| Compound | System | Theory | Result |
|---|---|---|---|
| symmetric tilt grain boundary in hcp Ti with tilt axis [1-210] and grain boundary plane (20-25) | - | r²SCAN | minimum Ti-Ti distance 2.68 angstrom |
| Ti at the Σ19 (331)[1-10] symmetric tilt CSL boundary in fcc Cu | dopant on Cu site, 3.59 dopant atoms/nm² | r²SCAN | minimum Ti-Ti distance 2.53 angstrom; closest Ti-Cu approach 2.70 angstrom; net atomic charge of the Ti solute from Bader analysis 1.12 e; increase in normal expansion over the pure, solute-free grain boundary 0.10 angstrom |